Calculations on NiRuSc2 (P4/mmm) (at 10 GPa) with r²SCAN yield a cell volume per atom of 14.9 A^3/atom.
With vdW-DF-C09, we obtain for Hf3Te2 (I4/mmm) a cell volume per atom of 23.9 A^3/atom.
With PBEsol, we obtain for CdCa4SrTe6 (C2/m) a cell volume per atom of 31.4 A^3/atom.
Calculations on WPbO3 (Pm-3m) with r²SCAN yield a cell volume per atom of 12.8 A^3/atom.
Calculations on Zn5SSe4 (I-4m2) with r2SCAN+D3(BJ)-ATM yield a cell volume per atom of 21.8 A^3/atom.
With PBEsol, we obtain for ZnCdSe2 (P-4m2) (+1% biaxial strain in the (001) plane) a cell volume per atom of 25.3 A^3/atom.
Calculations on Rh9Ta2Zr (P-3m1) (+2% uniaxial strain along [11-20]) with PET-OMat-S (machine-learned potential) yield a cell volume per atom of 15.1 A^3/atom.
With r2SCAN+rVV10, we obtain for CuZn2CoMg2 (C2/m) a cell volume per atom of 14.2 A^3/atom.